Calculated properties

| crystal | symmetry | system | theory | theoretical direct band gap [eV] |
|---|---|---|---|---|
| Sc3BiO6 | R3, no. 146 | +1.5% uniaxial strain along [0001] | PBE | 3.170 |